According to r2SCAN, CaYB8 (Pmmm) has a density of 3.36 g/cm³, a cohesive energy of 6.02 eV/atom and a states at Fermi level of 0.161 per eV per atom.
At the r²SCAN+rVV10 level, CeCs2Br6 (No. 225) shows a density of 4.43 g/cm³, an energy above competing phases of -58 meV/atom and a cohesive energy of 3.64 eV/atom.
According to PBEsol, Au3AgSc (No. 8) has a density of 14.37 g/cm³ and a states at Fermi level of 0.29 per eV per atom.
According to r2SCAN, Na5Sb2H (No. 160) has a density of 2.82 g/cm³ and a cohesive energy of 2.04 eV/atom.
At the r2SCAN level, OsV14Sb (No. 166) shows a density of 7.77 g/cm³, a cohesive energy of 4.92 eV/atom and a states at Fermi level of 0.971 per eV per atom.
According to r2SCAN, BeZr (No. 63) has a density of 5.13 g/cm³, an energy above competing phases of 64 meV/atom, a cohesive energy of 4.84 eV/atom and a states at Fermi level of 0.72 per eV per atom.
At the r2SCAN level, Ca3Ag3AuP2 (P-62m) shows a density of 6.26 g/cm³, a cohesive energy of 3.53 eV/atom and a states at Fermi level of 0.525 per eV per atom.
According to r²SCAN+rVV10, ordered Hg0.5Cd0.5 (No. 191) has a density of 10.71 g/cm³, an energy above competing phases of 48 meV/atom, a cohesive energy of 1.00 eV/atom and a states at Fermi level of 0.30 per eV per atom.
At the r2SCAN level, NbNaN2 (No. 166) shows a density of 4.98 g/cm³ and an energy above competing phases of -142 meV/atom.
At the PBEsol level, In3HgPd4 (No. 123) shows a density of 11.79 g/cm³ and a states at Fermi level of 0.34 per eV per atom.
At the r2SCAN level, Hg2Si2O5 (No. 5) shows a density of 5.94 g/cm³, an energy above competing phases of 43 meV/atom and a cohesive energy of 4.80 eV/atom.
At the r2SCAN level, BaBr2 (Pca21) shows a density of 4.17 g/cm³, an energy above competing phases of 32 meV/atom and a cohesive energy of 4.08 eV/atom. Experiment gives BaBr2 (C23, Pnma) a density of 4.781 g/cm³. Experiment gives BaBr2 (Pnma) a cohesive energy of 3.97 eV per atom.
According to r2SCAN, ZrLa3O (No. 221) (spin-unpolarized) has a density of 6.60 g/cm³, a cohesive energy of 5.20 eV/atom and a states at Fermi level of 0.966 per eV per atom.
At the r2SCAN level, AlLu3 (No. 221) shows a density of 9.32 g/cm³, an energy above competing phases of 42 meV/atom, a cohesive energy of 4.35 eV/atom and a states at Fermi level of 0.75 per eV per atom.
According to r²SCAN+rVV10, NiK2Te (No. 38) (spin-unpolarized) has a density of 3.70 g/cm³ and a cohesive energy of 2.78 eV/atom.
At the r2SCAN level, GeS2 (I-42d) shows a density of 3.12 g/cm³, an energy above competing phases of 7 meV/atom and a cohesive energy of 3.66 eV/atom. In the lab, GeS2 (phase not stated) shows a density of 2.94 g/cm³ (287 K) and a cohesive energy of 3.63 eV per atom (heats of formation).